BiInSeTe2, freestanding sheet, 2L, θ = 180°, Te atop In by PBEsol+D3 (remark: doubtful) → electron affinity χ 5.24 eV
CdInAlS4, sheet, two layers, parallel, S over a deeper S by HSE06@PBE (remark: doubtful) → electron affinity χ 3.90 eV
WS2, freestanding sheet, 2L, θ = 180°, S atop W by PBEsol → electron affinity χ 3.99 eV
SrPbPI, freestanding sheet by PBE (remark: doubtful) → electron affinity χ 4.99 eV
InS, freestanding sheet, 180°-twisted bilayer with S in the hollow position by LDA → electron affinity χ 5.09 eV
WTe2, freestanding sheet, 180°-twisted bilayer with Te in the hollow position by HSE06 → electron affinity χ 3.41 eV
WSe2, freestanding sheet, bilayer, 0° twist, Se at the hollow site by HSE06@PBE → electron affinity χ 3.29 eV
InGaSSe, sheet, two layers, parallel, Se over Ga by revPBE+D3(BJ) → electron affinity χ 4.50 eV
Bi2Se2Te, freestanding sheet, bilayer, 0° twist, Se atop Te by LDA → electron affinity χ 5.14 eV
BiSbSTe2, freestanding sheet, bilayer, 0° twist, Te atop Sb by optB88-vdW (remark: doubtful) → electron affinity χ 4.45 eV
MoTe2, freestanding sheet, bilayer, 0° twist, Te at the hollow site by r2SCAN (remark: doubtful) → electron affinity χ 3.85 eV
Sb2SeTe2, freestanding sheet, bilayer, 0° twist, Te atop Se by PBE+D3(BJ) (remark: doubtful) → electron affinity χ 4.94 eV
WSSe, sheet, two layers, parallel, S over W by PBE (remark: doubtful) → electron affinity χ 3.22 eV
PtO2, freestanding sheet, two monolayers stacked with a 180° twist, oxygen above oxygen by vdW-DF-C09 → electron affinity χ 5.53 eV
WSeTe, sheet, two layers, turned 180°, Se over Te by optB86b-vdW (remark: doubtful) → electron affinity χ 3.35 eV
Al2SeS, sheet, two layers, parallel, Se over Al by PW91 (remark: doubtful) → electron affinity χ 4.14 eV
GaS, freestanding sheet, bilayer, 0° twist, S atop Ga by PBE+D4 → electron affinity χ 3.87 eV
MoSe2, sheet, two layers, parallel, Se over Se by PBE → electron affinity χ 3.89 eV
SnSiCS, freestanding sheet, 2L, θ = 180°, Sn atop S by PBEsol (remark: doubtful) → electron affinity χ 3.63 eV
Zn2PBr, freestanding sheet, 2L, θ = 180°, Br atop Zn by PBE+D3(BJ) (remark: doubtful) → electron affinity χ 3.97 eV
MoSeTe, freestanding sheet, bilayer, 0° twist, Se atop Te by PBE+D3(BJ) (remark: doubtful) → electron affinity χ 3.40 eV
BeSiCS, freestanding sheet, bilayer, 0° twist, S atop Be by HSE06@PBE (remark: doubtful) → electron affinity χ 4.41 eV
ScSbTe3, freestanding sheet, 2L, θ = 180°, Te atop Sb by r²SCAN+D3(BJ) (remark: doubtful) → electron affinity χ 3.45 eV
ZrSeTe, freestanding sheet by PBE (remark: doubtful) → electron affinity χ 5.06 eV
InSe, freestanding sheet, bilayer, 0° twist, Se at the hollow site by PBE+D3 → electron affinity χ 4.66 eV
ZrAsBr, sheet, two layers, parallel, As over Br by PBE+D3(BJ) (remark: doubtful) → electron affinity χ 3.60 eV
PtS2, sheet, two layers, turned 180°, S over S by PBE → electron affinity χ 4.67 eV
CdI2, sheet, two layers, parallel, I over Cd by revPBE+D3(BJ)+SOC → electron affinity χ 3.85 eV
SnS2, freestanding sheet, two monolayers stacked with a 180° twist, sulfur above sulfur by PBE+D3(BJ) → electron affinity χ 5.27 eV
NiClBr, freestanding sheet, two monolayers stacked with a 180° twist, chlorine above chlorine by MS2 (remark: doubtful) → electron affinity χ 4.34 eV
Bi2S3, freestanding sheet, bilayer, 0° twist, S atop Bi by r²SCAN+D3(BJ) → electron affinity χ 5.21 eV
In2SeS, sheet by PBE+D3(BJ) (remark: doubtful) → electron affinity χ 4.54 eV